Ga2AlN3 (space group No. 156), strained +4.5% in shear between [1-100] and [0001] by PET-OMat-S (machine-learned potential) -> energy relative to the unstrained cell 7.259 meV/atom, shear stress 4.550 GPa
calcite-type ScBO3 (space group R-3c), +1.2% biaxial strain in the (0001) plane by GGA-PBE -> energy relative to the unstrained cell 2.918 meV/atom, mean in-plane stress, positive in tension 4.013 GPa
HfTiO4 (space group P21), +0.8% biaxial strain in the (001) plane by GGA-PBEsol -> energy relative to the unstrained cell 1.565 meV/atom, mean in-plane stress, positive in tension 3.230 GPa
TaSiAs (space group P4/nmm), +1% biaxial strain in the (001) plane, other dimensions held by PET-OMAD-S (machine-learned potential) -> energy relative to the unstrained cell 3.511 meV/atom, mean in-plane stress, positive in tension 3.450 GPa
Na2O (space group Pnma), +2% uniaxial strain along [100] by PET-OMAD-S (machine-learned potential) -> energy relative to the unstrained cell 1.265 meV/atom, uniaxial stress, positive in tension 1.563 GPa
GeSi5N8 (space group Pm), -1% biaxial strain in the (001) plane by GGA-PBEsol (remark: doubtful) -> energy relative to the unstrained cell 3.078 meV/atom
hcp copper (space group No. 194), under uniaxial strain of +2% in the [11-20] direction by GFN1-xTB (tight binding) -> energy relative to the unstrained cell 0.758 meV/atom, uniaxial stress, positive in tension 0.995 GPa
ordered Ge0.25Si0.75 (space group No. 10), -2.4% (100) biaxial strain, out-of-plane dimension fixed by r²SCAN -> energy relative to the unstrained cell 18.68 meV/atom, mean in-plane stress, positive in tension -6.311 GPa
Pt2AuAg (space group No. 12), strained +2.25% in shear between [100] and [010] by EAM (force field) -> energy relative to the unstrained cell 0.870 meV/atom, shear stress 0.794 GPa
Pb2Sn4Se3Te3 (space group P2/m), -2.4% biaxial strain in the (001) plane by LAK -> energy relative to the unstrained cell 8.040 meV/atom, mean in-plane stress, positive in tension -1.677 GPa
HfSn3O8 (space group C222), -2.25% biaxial strain in the (001) plane, other dimensions held by SevenNet-0+D3(BJ) (machine-learned potential) -> energy relative to the unstrained cell 14.38 meV/atom, mean in-plane stress, positive in tension -7.667 GPa
ordered Hg0.5Zn0.5Te (space group No. 160), ε_biax = +2.4% in the (11-20) plane by Stillinger-Weber (force field) -> energy relative to the unstrained cell 8.001 meV/atom, mean in-plane stress, positive in tension 1.703 GPa
MoSeTe (space group No. 187), ε_biax = -3% in the (0001) plane by rev-vdW-DF2 (remark: doubtful) -> energy relative to the unstrained cell 25.37 meV/atom
K3Li3PAs (space group No. 160), +1.6% (0001) biaxial strain, out-of-plane dimension fixed by GGA-PBEsol -> energy relative to the unstrained cell 1.358 meV/atom, mean in-plane stress, positive in tension 0.599 GPa
Zr2WGe6 (space group C222), +1.5% shear strain between [100] and [010] by PET-OMat-S (machine-learned potential) -> energy relative to the unstrained cell 1.060 meV/atom, shear stress 1.310 GPa
CoNi4Si10 (space group No. 139), under uniaxial strain of -1% in the [100] direction by SevenNet-l3i5 (machine-learned potential) -> energy relative to the unstrained cell 0.287 meV/atom, uniaxial stress, positive in tension -0.690 GPa
Zr4CP4 (space group No. 139), +1.5% (001) biaxial strain, out-of-plane dimension fixed by GGA-PBEsol -> energy relative to the unstrained cell 8.249 meV/atom, mean in-plane stress, positive in tension 3.624 GPa
2H-WSSe, ε_biax = +1% in the (0001) plane by r2SCAN+D3(BJ) -> energy relative to the unstrained cell 3.128 meV/atom, mean in-plane stress, positive in tension 2.655 GPa
HfSTe, two-dimensional structure, under an in-plane biaxial strain of +0.5% by GGA-PBEsol -> energy relative to the unstrained cell 0.269 meV/atom, mean in-plane stress, positive in tension 0.377 N/m
ordered Sn0.5Si0.5O2 (space group No. 31), ε_biax = +0.5% in the (001) plane by rigid-ion Morse (force field) -> energy relative to the unstrained cell 0.634 meV/atom, mean in-plane stress, positive in tension 2.000 GPa
GeSi3C4 (space group P3m1), -1.5% biaxial strain in the (0001) plane by r²SCAN -> energy relative to the unstrained cell 9.431 meV/atom, mean in-plane stress, positive in tension -9.541 GPa
LuNbO4 (space group P2/c), -0.75% biaxial strain in the (001) plane by r²SCAN -> energy relative to the unstrained cell 1.428 meV/atom, mean in-plane stress, positive in tension -2.104 GPa
InB2N3, two-dimensional structure, uniaxial strain of +1.5% in the sheet plane, transverse to the shortest primitive vector by LDA -> energy relative to the unstrained cell 4.051 meV/atom, uniaxial stress, positive in tension 2.540 N/m
ordered W0.6Mo0.4C (space group No. 8), ε_biax = -1.5% in the (100) plane by SevenNet-0 (machine-learned potential) -> energy relative to the unstrained cell 8.501 meV/atom, mean in-plane stress, positive in tension -8.769 GPa
NaLiTaNbO6 (space group No. 146), +3.6% (0001) biaxial strain, out-of-plane dimension fixed by PET-MAD-S 1.6+D3(BJ) (machine-learned potential) -> energy relative to the unstrained cell 22.25 meV/atom, mean in-plane stress, positive in tension 7.824 GPa
SnSi3C2Ge2 (space group Pmm2), +2.4% biaxial strain in the (100) plane by PET-MAD-S 1.6 (machine-learned potential) (remark: doubtful: it relaxed to a cell whose proportions differ from the given one's by over 8%) -> energy relative to the unstrained cell 11.08 meV/atom, mean in-plane stress, positive in tension 4.591 GPa
Li2TaNbS6 (space group No. 146), ε_biax = +1% in the (0001) plane by PET-OMat-S (machine-learned potential) -> energy relative to the unstrained cell 1.006 meV/atom, mean in-plane stress, positive in tension 0.884 GPa
CoNiO2 (space group R-3m), -0.75% uniaxial strain along [0001] by PET-OMat-S (machine-learned potential) -> energy relative to the unstrained cell 0.355 meV/atom, uniaxial stress, positive in tension -1.536 GPa
lead zirconate (PbZrO3) (space group No. 38), under uniaxial strain of -1.5% in the [010] direction by PET-OMat-S (machine-learned potential) -> energy relative to the unstrained cell 1.726 meV/atom, uniaxial stress, positive in tension -2.434 GPa
HfZr3Au6In6 (space group No. 121), -2.4% (001) biaxial strain, out-of-plane dimension fixed by r²SCAN (remark: doubtful) -> energy relative to the unstrained cell 20.65 meV/atom
Zn2SSe (space group Pmn21), -0.8% biaxial strain in the (010) plane by GGA-PBEsol -> energy relative to the unstrained cell 1.055 meV/atom, mean in-plane stress, positive in tension -1.025 GPa
Ba2LaCu3O7 (space group Pmmm), -2% biaxial strain in the (001) plane by GGA-PBEsol (remark: doubtful) -> energy relative to the unstrained cell 10.60 meV/atom, mean in-plane stress, positive in tension -6.088 GPa